InSe, sheet, +1% uniaxial strain along a shortest lattice vector
functional: GGA-PBEsol
electron affinity χ: 3.77 eV

hexagonal Ni2In in P63/mmc, under 2.5 GPa
functional: optB88-vdW
calculated band gap: 0.00 eV